{"formula": "cubic AlMn4Ti", "sg": "F-43m", "case": "(111) in-plane biaxial strain of -4.5%, no out-of-plane cell relaxation", "xc": "r2SCAN", "⟨dNN⟩ [angstrom]": 2.371, "d_min(Mn–first shell) [angstrom]": 2.228, "largest Mn–ligand distance in the first coordination shell [angstrom]": 2.317}